1. vacuum-separated HfO2 (210) slab containing 8 cation planes and constructed from the antipolar orthorhombic structure (space group Pbca), H2O adsorbed on both surfaces at 6 per 73 Å² each, indexed to lattice parameters 10.0, 5.2 and 5.0 Å: r²SCAN+rVV10 (remark: not checked against measurements; sensitive to the arrangement of H; the k-mesh can miss a band edge) IP (average of both sides) 6.36 eV, average electron affinity (EA) of the top and bottom surfaces 1.37 eV, calculated VBM–CBM gap (counting any surface states) 5.0 eV
2. H interstitial in amorphous In-Mg-O (In:Mg = 5:1), 145-atom supercell, sample 3, E_F at the CBM, referenced to ½H2: HSE06 (remark: a learned potential made the glass; not checked against measurements) E_f at the most stable site (q = +1) -1.46 eV, lowest formation energy over sites at charge -1, considering only hydride configurations at -1 1.26 eV
3. NH3* → NH2* + H* on acac-precovered Ru(10-15) (1.8 acac/nm²), 1.69 nm² cell, acac: acetylacetonate: RPBE//rev-vdW-DF2 (remark: the clean surface's cell may differ in width) transition-state energy relative to that on the clean surface, both referenced to the gas phase 0.32 eV
4. IrH(PF3)4(a) → IrH(PF3)3(a) + PF3(a) on Ir(111) precovered with 5.6 × 10¹⁴ CO/cm², surface cell area 1.61 nm²: rev-vdW-DF2 (remark: this method missed its lab check on clean surfaces' barriers; no saddle was found on the path) height of the proposed path's energy maximum above the individually adsorbed products 3.59 eV, E_max of the proposed path vs. gas-phase reactant 0.33 eV
5. wurtzite AlN [P6_3mc], Li_Al–Sc_Al complex, charge 0, spin 1, about Cs symmetry, nucleus: Sc with 5 N at 2.02 to 2.88 Å, part of the defect, 4.42 Å from the atom with the most spin: HSE06 ∫(ρ↑ − ρ↓) dV over the atom's Voronoi cell 0.007 electrons, local p-channel spin population (PAW-sphere projection) 0.003 electrons, atomic d spin population ρ_d (PAW sphere) 0.007 electrons
6. reaction AlH3(N(CH3)3)* → AlH3* + N(CH3)3* on Al-terminated Al3Ti(110) precovered with 15.0 F per nm², surface cell area 1.4 nm²: harmonic transition-state theory on r²SCAN+rVV10//rev-vdW-DF2 (remark: the same calculation in rev-vdW-DF2 missed its lab check on clean surfaces' barriers; the surface itself rearranges; counts from the reactant's rearranged layer; may include a further rebuilding of the surface; may be too fast, as any rise to the separated fragments isn't counted) log₁₀ of the reaction probability per gas-surface collision at 300 °C, without blocking by the layer -11.6
7. zinc-blende InP [F-43m], Be_In–N_P complex, charge +2, Cs symmetry, local vibrational mode: the 8th highest of 9 found about its light atoms, in a phonon gap: r²SCAN (remark: its lab check passed, but had no case like this) Δω_harm (¹⁴N → ¹⁵N at the defect N) -1.3 cm-1
8. α-Al2O3 [R-3c], interstitial W, net spin 0 μB at charge +6 and 1 μB at charge +5, in a metastable form at charge +5: HISS (remark: the same atoms are lower as another defect; one charge is never the lowest (negative U); an unsure charge correction) mass-weighted displacement ΔQ between charge states +6 and +5 1.09 amu^½ Å, maximum atomic displacement between charge states +6 and +5 0.07 Å
9. diamond-cubic Ge [Fd-3m], Sb on Ge's site next to a vacancy of Ge, at the measured lattice, charge -2, spin 1/2, about Cs symmetry, nucleus: Ge with 4 Ge at 2.45 to 2.46 Å, 4.28 Å from the atom with the most spin, mean of 2 alike: HSE06 (remark: probably depends on the cell's size; the isotropic part lacks core polarization) smallest-magnitude principal value of the ⁷³Ge hyperfine tensor -2.29 MHz, ⁷³Ge principal hyperfine coupling constant of intermediate magnitude -2.38 MHz, largest-magnitude principal value of the ⁷³Ge hyperfine tensor -5.80 MHz
10. SiO2(101) (α-cristobalite, 4.9 single silanols/nm²), band of the Si-O stretch of OH bonded to Si (mixed with the bend of OH bonded to Si; the lower in wavenumber of 2 such; one mode per cell) at the reacting site after the step O-MoCl4* + BEt3 → O-MoEtCl3* + BEt2Cl (earlier: MoCl5 binds at O-H and loses Cl as HCl), cell area 1.6 nm²: r²SCAN+rVV10 (remark: not checked against measurements; the product may have lower forms) out-of-plane IR intensity per cell 10 km/mol
11. zircon-type HfSiO4, Ti_Hf center, charge -2, spin 1, about Cs symmetry, nucleus: Ti with 8 O at 2.12 to 2.71 Å, part of the defect and with the most spin: HSE06 (remark: transition-metal guests' couplings missed their lab check; the orbital term is left out, and may be large) ⁴⁷Ti anisotropic hyperfine coupling b (A∥ = a + 2b) -4.75 MHz
12. 4H-SiC, Be_Si–O_i complex, 4H polytype, charge -1, spin 1/2, on the quasi-cubic site of Si, about Cs symmetry, nucleus: C with 4 Si at 1.85 to 1.90 Å, 2.82 Å from the atom with the most spin, mean of 2 alike: PBEsol on HSE06 geometries carbon-13 contact hyperfine coupling 10.3 MHz, axial component b of the carbon-13 hyperfine tensor (A∥ = a + 2b) 2.66 MHz, ∫(ρ↑ − ρ↓) dV over the atom's Voronoi cell 0.023 electrons
13. Pd2Si [P-62m], Cr_Si center, most stable of the symmetry-inequivalent sites: RPBE on r²SCAN geometries (remark: not checked against measurements) defect formation energy of dissolved Cr, chemical potentials fixed by bulk Cr and bulk Si 2.13 eV
14. diamond cubic Si [Fd-3m], Bi on Si's site next to Pt on Si's site, charge 0, spin 1/2, about Cs symmetry, nucleus: Si with 3 Si at 2.34 Å and 1 Bi at 2.63 Å, 4.43 Å from the atom with the most spin: r²SCAN on HSE06 geometries (remark: the ground state is unsure) ∫(ρ↑ − ρ↓) dV over the atom's Voronoi cell 0.066 electrons
15. CaF2 [Fm-3m], Cr interstitial migration, path: the lowest for long-range travel, charge +3: HSE06 (remark: not checked against measurements) migration energy 2.09 eV, migration volume (positive if pressure raises the barrier) 6.6 Å3
16. amorphous In-Zn oxide (In:Zn = 1:3), H atom (neighbours Zn at 1.70 Å (which has 3 O), Zn at 1.84 Å (3 O); nearest O at 2.62 and 2.92 Å) at an O vacancy holding one H (charge +1; as H on metal; the missing O was bonded to 2 In and 2 Zn; nearest metals Zn at 1.9 Å, Zn at 2.2 Å, In at 2.4 Å, In at 2.4 Å and Zn at 3.1 Å): r²SCAN (remark: such values missed their lab check, which had only other elements; a learned potential made the glass) nuclear quadrupole coupling constant C_Q of ²H 0.041 MHz, asymmetry η_Q of the quadrupole coupling tensor 0.50
17. Ti2AlC [P6_3/mmc], P trapped at a vacancy of Ti, P coordination: 5 Ti + 7 Al, one Al atom shifted from Al site to Ti site: r²SCAN (remark: not checked against measurements; the lone vacancy reconstructs, with one Al atom moved from its own site to a site of Ti) ZPE-uncorrected E_bind(P_i–vacancy) with attraction taken as positive 2.82 eV, ZPE-corrected binding energy of interstitial phosphorus to the vacancy (positive for attraction) 2.85 eV
18. bimolecular gas-phase addition step H2S + WOCl4 → W(OH)(SH)Cl4: PW6B95-D3(BJ)//ωB97X-D3(BJ) (remark: not checked against measurements) activation enthalpy at 298 K relative to the separated reactants on the singlet surface 101.2 kJ mol⁻¹
19. Mo3Al [Pm-3n], free-standing 0.74 nm diameter [111] nanowire, 24 atoms per repeat, as Al6Mo18: r²SCAN (remark: magnetic here, unlike the bulk, perhaps spuriously; functionals differ widely on its moments; another spin state competes; another spin state is nearly tied, and may conduct very differently) g(E_F), electronic density of states per atom at the Fermi level 0.473 states/(eV atom)
20. one Br atom on a free-standing hexagonal BN monolayer with one N atom and its three nearest neighbours removed and each of the 6 pore-edge atoms saturated by one H: rev-vdW-DF2 on r²SCAN+rVV10 geometries (remark: r2SCAN+rVV10 missed the one such barrier measured; the atom probably desorbs more easily than it passes; partly strain, at r2SCAN+rVV10's lattice constant) permeation barrier across the sheet relative to the landing site 1.69 eV, E_pen from the most stable site 1.72 eV
21. GaP [F-43m], Sb on Ga's site at the coherent twin boundary on (111), ortho-twin, in the 0 charge state: r²SCAN (VASP) relaxation volume at a bulk-like site far from the fault plane 17.7 Å3
22. Ti [P6_3/mmc], free-standing 0.7 nm thick (0001) film, 3-monolayer film, J ∥ [11-20], 300 K: r²SCAN (remark: not checked against measurements; magnetic here, unlike the bulk, perhaps spuriously; functionals differ widely on its moments) ballistic Landauer conductance per unit width at μ − E_F = -0.2 eV 8.09 G₀/nm, ballistic Landauer conductance per unit width at μ − E_F = -0.1 eV 8.25 G₀/nm, ballistic Landauer conductance per unit width at μ − E_F = +0.1 eV 6.95 G₀/nm, ballistic Landauer conductance per unit width at μ − E_F = +0.2 eV 6.74 G₀/nm
23. amorphous In-Zn-O with In:Zn = 1:1, H atom (of a hydroxyl; nearest O at 0.974 and 2.02 Å; its O has Zn at 2.04 Å (which has 4 O), Zn at 2.11 Å (5 O), Zn at 2.14 Å (4 O)) at interstitial H (charge -1; as a hydroxyl; nearest metals Zn at 2.4 Å, Zn at 2.5 Å, Zn at 2.6 Å, Zn at 2.8 Å and In at 3.3 Å): LAK on r²SCAN geometries (remark: such values missed their lab check, which had only other elements; a learned potential made the glass; it may ionize in a larger cell; metals trap two of the electrons, and in HSE06 such forms are almost never as stable as charge +1) nuclear quadrupole coupling constant C_Q of ²H 0.271 MHz, asymmetry η_Q of the quadrupole coupling tensor 0.04
24. Hf(NMe2)4 adsorbed on amorphous Ta2O5 with 4.7 OH per nm², adsorbed as the whole molecule, 0.79 per square nanometre: RPBE-D3//r²SCAN+rVV10 (remark: not checked against measurements; one small patch, and a learned potential made the glass; the surface is metastable, as it has a lower form; at best metastable, as a reacted form is lower in r2SCAN+rVV10) adsorption energy E_ads (negative = exothermic) -1.91 eV